First-principles data

[WC] V2MnRu3 (#123) (remark: not the ground state): net magnetic moment = 0.70 μB per atom
[DFT (PBEsol)] BaAg2IrF8 (P2/m): formation energy = -1.88 eV per atom
[HSE06+D3] C12H14N2O2S4 (P21/c): calculated band gap = 2.23 eV
[HSE06+D3] CH4N2Se (#18), P = 1 GPa (remark: doubtful: two programs disagree under rVV10): lattice constant a = 3.956 Å, lattice constant b = 7.859 Å, change in volume = -8.508 %
[AM05+SOC] SrLaRu2Pb2 (P4mm) (remark: doubtful: the average over energy may be far from the value at the Fermi level itself, and can even change the other way): density of states within about 0.2 eV of the Fermi level = 0.817 states/eV per atom
[DFT (PBEsol)] Mg3Hg2SeTe4 (R3m): volume = 32.4 Å³ per atom
[DFT (PBEsol)] GaAl4N5 (I4/m) (remark: without LO-TO splitting): highest zone-center phonon frequency = 686 cm⁻¹
[hybrid DFT (HSE06)] Sc2PtCu2 (I4/mmm), -1.6% uniaxial strain along [110]: calculated band gap = 0.00 eV
[DFT-LDA] Sn2CdBi2 (#139): formation energy = 0.19 eV per atom
[PET-OMat-S (machine-learned potential)] Nb2IrGa3 (R-3m): formation energy = -0.36 eV per atom
[MACE-MPA-0 (machine-learned potential)] Mn2Ni4PtPd (#47), +2.25% (001) biaxial strain: volume = 13.1 Å³ per atom
[DFT (PBEsol)] Pd7Al (#2): formation energy = -0.34 eV per atom
[PET-OMat-S (machine-learned potential)] ScCo2Al5 (I4/mmm): shear modulus (Hill average) = 78.10 GPa, Young's modulus (Hill average) = 188.5 GPa, elastic constant C11 = 211.5 GPa, elastic constant C12 = 46.91 GPa, elastic constant C13 = 67.86 GPa, elastic constant C33 = 176.0 GPa
[TM] MgCo4Zn3 (#123) (remark: doubtful: it includes the strain energy of another functional's geometry): formation energy = 0.05 eV per atom
[DFT (r2SCAN)] tetragonal barium tungstate, strained +2.25% in shear between [001] and [110]: energy relative to the unstrained cell = 0.783 meV/atom, shear stress = 0.639 GPa
[DFT-LDA] InGa5P3As3 (#25): volume = 21.9 Å³ per atom